Crystal; Symmetry; Method; Result
K2PbSnF6; P4/mmm, no. 123; r2SCAN meta-GGA; volume 21.1 Å3/atom
Sn4GeSTe4; R3m; DFT (PBE); calculated bandgap energy 0.27 eV